Simulation summary

crystal; space group; theory; CBM effective mass [m_e]
KMnOBr2; P4/mbm; r2SCAN+rVV10; 1.47